{"formula": "amorphous Al2O3 with 7.2 OH per nm², carrying the product of O-H* + Ru(tmm)(CO)3 → O-Ru(CO)3(tmm·H)*", "case": "reaction Ru(CO)3(tmm·H)* + H2 → Ru(CO)2(tmm·H)(H2)* + CO, 1.11 nm² cell", "xc": "r²SCAN+rVV10", "remark": "one patch of a glass that a learned potential made; the precursor's own reaction is doubtful; the saddle covers only part of the step; the saddle may be that of another motion; the slab has a lower form", "dTS(Ru–H) of the bond formed in the reaction [Å]": 2.88, "Ru–C separation at the saddle point for the bond that breaks [Å]": 4.48, "lower bound on the magnitude of the imaginary vibrational frequency at the transition state [1/cm]": 144, "ZPE correction to ETS (reference: separated reactants) [eV]": 0.00}
{"formula": "Y_Hf–V_O pair at the 180° domain wall lying in the (100) plane of the polar o-phase (Pca2₁) of Hf0.5Zr0.5O2", "case": "opposite tetragonal pattern in the two domains, no polar-layer offset, cation species alternating plane by plane along [001], defect complex of charge +1 at fractional coordinates (0, 0, 0) and (0.25, -0.25, 0.25) of the nonpolar parent phase, 3-fold oxygen site, one complex per 51 Å² of wall", "xc": "LDA on r²SCAN+rVV10 geometries", "remark": "not checked against measurements; uncorrected for its images' field, which can attract the wall", "absolute difference in defect energy between the two domains [eV]": 0.007}
{"formula": "short-circuited W(110)/Hf0.5Zr0.5O2(001)/W(110) capacitor with a polar Pca2_1 film", "case": "8 cation planes thick, ordered alloy, bcc W strained to fit the film, abrupt single-domain model, polarization counted from cubic fluorite, with W in place of all the outermost cations and 1 O added for each outermost cation at its top interface, polarized toward the top interface, planes counted from the interface that the polarization points away from", "xc": "r²SCAN+rVV10", "remark": "not checked against measurements", "plane-resolved DOS at E = EF in cation plane no. 7 [per eV per cation]": 0.062, "plane-resolved DOS at E = EF in cation plane no. 8 [per eV per cation]": 1.2}
{"formula": "the aqueous cleavage of the Si-N bond of Si(NHSiH3)2(OH)-NHSiH3 (a cluster model of silicon nitride) by H2F3⁻", "case": "3 further explicit waters, etchant at 1 mol/L, associative path", "xc": "B3LYP-D4/C-PCM", "remark": "this method missed its lab check; ωB97M-V's Si-N barriers are far below those from measured etch rates", "free energy difference at 25 °C between the two points that fix the ωB97M-V barrier (upper minus lower) [kJ/mol]": 52.8}
{"formula": "atomic fluorine adsorbed on molybdenum (110) with carbon preadsorbed at 7.1 atoms/nm²", "case": "in-plane cell area 1.12 nm²", "xc": "rev-vdW-DF2", "remark": "this method missed its lab check on clean surfaces; the surface itself rearranges; the layer has a lower arrangement that the search missed; the search may have missed a lower arrangement of the layer; may include a further rebuilding of the surface", "binding energy to the surface (negative if bound) [eV]": -5.62, "change in adsorption energy relative to the clean surface (positive = weaker binding) [eV]": -0.43}
{"formula": "α-gallia", "sg": "R-3c, rhombohedral", "case": "Si_i defect, each chemical potential set to the energy per atom of the pure element", "xc": "r²SCAN with HSE06 band edges", "remark": "a lower state may be missing; an unsure finite-size correction; not checked against measurements", "formation energy with the Fermi level at midgap [eV]": -2.29, "thermodynamically stable charge state at EF = E_VBM + Eg/2 [e]": 4}
{"formula": "initially bare monoclinic HfO2 (-111) surface at a HCl coverage of 5.3 nm⁻²", "case": "surface area of 1.31 nm² per cell", "xc": "RPBE//r²SCAN+rVV10", "remark": "a rebuilt layer, which a real surface needn't reach", "ΔV_vac relative to the unmodified surface, referenced to the bulk-like potential in the slab interior [eV]": 0.71}
{"formula": "gaseous Si(tBu)F3", "case": "name: (tert-butyl)trifluorosilane", "xc": "binary-encounter-Bethe (BEB) theory on Hartree-Fock orbitals with an ωB97M-V threshold", "remark": "not checked against measurements", "total electron-impact ionization cross section Q_ion(12 eV) [Å²]": 0.110, "total electron-impact ionization cross section Q_ion(15 eV) [Å²]": 0.672, "total electron-impact ionization cross section Q_ion(20 eV) [Å²]": 3.01, "total electron-impact ionization cross section Q_ion(30 eV) [Å²]": 7.91, "total electron-impact ionization cross section Q_ion(50 eV) [Å²]": 12.7, "total electron-impact ionization cross section Q_ion(70 eV) [Å²]": 14.3}